HSE06 predicts that Nb on Zr's site next to Y on Zr's site in monoclinic ZrO2 [P21/c] (charge -1, spin 1/2, about C1 symmetry, nucleus: O with 3 Zr at 2.12 to 2.29 Å and 1 Nb at 2.20 Å, 2.2 Å from the atom with the most spin) has a principal component of A(¹⁷O) with the smallest absolute value of 3.03 MHz, a ¹⁷O A-tensor eigenvalue of intermediate magnitude of 4.65 MHz, a ¹⁷O HFC principal value Aii (greatest in magnitude) of -6.06 MHz and a core-polarisation term of the isotropic ¹⁷O HFCC of 1.20 MHz.
HSE06 predicts that a Rh atom occupying a Ti lattice site in rutile (titanium(IV) oxide) (charge +2, spin 3/2, about C2 symmetry, nucleus: O with 3 Ti at 1.94 to 1.99 Å, 3.44 Å from the atom with the most spin, mean of 2 alike) (remark: the ground state is unsure) has a principal component of A(¹⁷O) with the smallest absolute value of -0.06 MHz, a ¹⁷O A-tensor eigenvalue of intermediate magnitude of 0.60 MHz, a ¹⁷O HFC principal value Aii (greatest in magnitude) of -5.18 MHz and a core-polarisation term of the isotropic ¹⁷O HFCC of 1.69 MHz.
HSE06 gives Ir on Zn's site in wurtzite ZnO [P63mc] (charge 0, spin 3/2, about C3v symmetry, nucleus: O with 4 Zn at 1.96 to 1.98 Å, 4.94 Å from the atom with the most spin, mean of 3 alike) a principal component of A(¹⁷O) with the smallest absolute value of -0.78 MHz, a ¹⁷O A-tensor eigenvalue of intermediate magnitude of -0.79 MHz, a ¹⁷O HFC principal value Aii (greatest in magnitude) of -1.29 MHz and a core-polarisation term of the isotropic ¹⁷O HFCC of 0.06 MHz.
HSE06 gives the La–La complex (La_{Hf}–La_{Hf}) in hafnium(IV) oxide [#29] (charge -1, spin 1/2, about C1 symmetry, nucleus: O with 2 Hf at 1.99 to 2.13 Å, 1 O at 2.25 Å and 1 La at 2.58 Å, 2.25 Å from the atom with the most spin) (remark: this charge is never the stable one; the defect's images may have set the spin's place; the electron may be partly the host's own) a principal component of A(¹⁷O) with the smallest absolute value of 18.4 MHz, a ¹⁷O A-tensor eigenvalue of intermediate magnitude of 20.0 MHz, a ¹⁷O HFC principal value Aii (greatest in magnitude) of -186 MHz and a core-polarisation term of the isotropic ¹⁷O HFCC of 58.6 MHz.
HSE06 predicts that the Ti–F complex (Ti_{Hf}–F_{O}) in hafnium zirconate [#7] (polar orthorhombic phase, Hf and Zr in alternate (001) planes, charge 0, spin 1/2, on the O site with 2 Hf and 1 Zr at a mean 2.11 Å, about C1 symmetry, nucleus: O with 1 Ti at 2.10 Å, 1 Hf at 2.11 Å and 2 Zr at 2.14 to 2.24 Å, 2.1 Å from the atom with the most spin) has a principal component of A(¹⁷O) with the smallest absolute value of 4.25 MHz, a ¹⁷O A-tensor eigenvalue of intermediate magnitude of -4.43 MHz, a ¹⁷O HFC principal value Aii (greatest in magnitude) of 5.16 MHz and a core-polarisation term of the isotropic ¹⁷O HFCC of 1.06 MHz.
HSE06 gives As on Si's site next to Ga on Si's site in alpha-quartz SiO2 [P3221] (charge -1, spin 1/2, about C1 symmetry, nucleus: O with 2 Si at 1.60 to 1.61 Å, 4.21 Å from the atom with the most spin) (remark: this charge is never the stable one) a principal component of A(¹⁷O) with the smallest absolute value of -4.28 MHz, a ¹⁷O A-tensor eigenvalue of intermediate magnitude of -4.42 MHz, a ¹⁷O HFC principal value Aii (greatest in magnitude) of -10.2 MHz and a core-polarisation term of the isotropic ¹⁷O HFCC of 1.39 MHz.
HSE06 gives a Tc atom occupying a Ti lattice site in antiferrodistortive strontium titanium trioxide (charge +1, spin 1, about C1 symmetry, nucleus: O with 1 Ti at 1.90 Å, 1 Tc at 2.01 Å and 2 Sr at 2.71 to 2.75 Å, 2.01 Å from the atom with the most spin) (remark: some of the distortion may be the host's own) a principal component of A(¹⁷O) with the smallest absolute value of -1.83 MHz, a ¹⁷O A-tensor eigenvalue of intermediate magnitude of -1.89 MHz, a ¹⁷O HFC principal value Aii (greatest in magnitude) of 5.93 MHz and a core-polarisation term of the isotropic ¹⁷O HFCC of 3.32 MHz.
HSE06 gives the vacancy–F complex (V_{O}–F_{O}) in θ-aluminum(III) oxide (charge 0, spin 1/2, on the O site with 3 Al at a mean 1.83 Å and the O site with 3 Al at a mean 1.79 Å, about C1 symmetry, nucleus: O with 4 Al at 1.79 to 2.04 Å, 3.06 Å from the atom with the most spin) a principal component of A(¹⁷O) with the smallest absolute value of -56.6 MHz, a ¹⁷O A-tensor eigenvalue of intermediate magnitude of -56.8 MHz, a ¹⁷O HFC principal value Aii (greatest in magnitude) of -74.9 MHz and a core-polarisation term of the isotropic ¹⁷O HFCC of 3.84 MHz.
HSE06 predicts that an Os atom occupying an In lattice site in bixbyite diindium trioxide (charge +3, spin 1, on the In site with 6 O at a mean 2.19 Å, about C2 symmetry, nucleus: O with 1 Os at 1.87 Å and 3 In at 2.34 to 2.43 Å, 1.87 Å from the atom with the most spin, mean of 2 alike) has a principal component of A(¹⁷O) with the smallest absolute value of 5.44 MHz, a ¹⁷O A-tensor eigenvalue of intermediate magnitude of -9.94 MHz, a ¹⁷O HFC principal value Aii (greatest in magnitude) of -16.0 MHz and a core-polarisation term of the isotropic ¹⁷O HFCC of 8.72 MHz.
HSE06 predicts that the Zn–Al complex (Zn_{Sn}–Al_{Sn}) in cassiterite (tin(IV) oxide) (charge -2, spin 1/2, about Cs symmetry, nucleus: O with 1 Al at 2.01 Å and 1 Sn at 2.15 Å, with the most spin) has a principal component of A(¹⁷O) with the smallest absolute value of 80.6 MHz, a ¹⁷O A-tensor eigenvalue of intermediate magnitude of 83.8 MHz, a ¹⁷O HFC principal value Aii (greatest in magnitude) of -319 MHz and a core-polarisation term of the isotropic ¹⁷O HFCC of 115 MHz.
HSE06 gives Ga on Mg's site next to N on O's site in MgO [Fm-3m] (charge -1, spin 1/2, about C4v symmetry, nucleus: O with 6 Mg at 2.08 to 2.14 Å, 4.91 Å from the atom with the most spin, mean of 4 alike) (remark: this charge is never the stable one) a principal component of A(¹⁷O) with the smallest absolute value of -5.84 MHz, a ¹⁷O A-tensor eigenvalue of intermediate magnitude of -5.88 MHz, a ¹⁷O HFC principal value Aii (greatest in magnitude) of -6.61 MHz and a core-polarisation term of the isotropic ¹⁷O HFCC of -0.01 MHz.
HSE06 gives the Ti–O complex (Ti_{Al}–O_{N}) in w-aluminium nitride (charge +1, spin 1/2, about Cs symmetry, nucleus: O with 3 Al at 1.90 to 1.93 Å and 1 Ti at 2.10 Å, part of the defect, 2.1 Å from the atom with the most spin) a principal component of A(¹⁷O) with the smallest absolute value of 2.99 MHz, a ¹⁷O A-tensor eigenvalue of intermediate magnitude of 3.29 MHz, a ¹⁷O HFC principal value Aii (greatest in magnitude) of -6.96 MHz and a core-polarisation term of the isotropic ¹⁷O HFCC of 1.24 MHz.
HSE06 gives the H–Al complex (H_{i}–Al_{Si}) in zirconium(IV) silicate [#141] (charge +1, spin 1/2, about C1 symmetry, nucleus: O with 1 Si at 1.63 Å and 2 Zr at 2.12 to 2.33 Å, 2.85 Å from the atom with the most spin) a principal component of A(¹⁷O) with the smallest absolute value of 0.26 MHz, a ¹⁷O A-tensor eigenvalue of intermediate magnitude of 0.38 MHz, a ¹⁷O HFC principal value Aii (greatest in magnitude) of -12.6 MHz and a core-polarisation term of the isotropic ¹⁷O HFCC of 3.34 MHz.
HSE06 predicts that the Ca–Al complex (Ca_{Ga}–Al_{Ga}) in β-gallium sesquioxide (charge 0, spin 1/2, on the Ga site with 6 O at a mean 2.00 Å and the Ga site with 6 O at a mean 2.00 Å, about C1 symmetry, nucleus: O with 3 Ga at 1.84 to 1.96 Å, 2.89 Å from the atom with the most spin) has a principal component of A(¹⁷O) with the smallest absolute value of -0.49 MHz, a ¹⁷O A-tensor eigenvalue of intermediate magnitude of -0.67 MHz, a ¹⁷O HFC principal value Aii (greatest in magnitude) of -21.3 MHz and a core-polarisation term of the isotropic ¹⁷O HFCC of 5.62 MHz.
HSE06 gives a Ti atom occupying a Hf lattice site in hafnium(IV) silicate [#141] (charge -2, spin 1, about Cs symmetry, nucleus: O with 1 Si at 1.60 Å, 1 Hf at 2.12 Å and 1 Ti at 2.12 Å, 2.12 Å from the atom with the most spin) a principal component of A(¹⁷O) with the smallest absolute value of 5.12 MHz, a ¹⁷O A-tensor eigenvalue of intermediate magnitude of 5.38 MHz, a ¹⁷O HFC principal value Aii (greatest in magnitude) of 5.59 MHz and a core-polarisation term of the isotropic ¹⁷O HFCC of 0.19 MHz.
HSE06 predicts that the O–N complex (O_{C}–N_{C}) in carbon [#227] (charge 0, spin 1/2, about Cs symmetry, nucleus: O with 2 C at 1.39 Å, part of the defect, 2.01 Å from the atom with the most spin) has a principal component of A(¹⁷O) with the smallest absolute value of -199 MHz, a ¹⁷O A-tensor eigenvalue of intermediate magnitude of -200 MHz, a ¹⁷O HFC principal value Aii (greatest in magnitude) of -244 MHz and a core-polarisation term of the isotropic ¹⁷O HFCC of 8.44 MHz.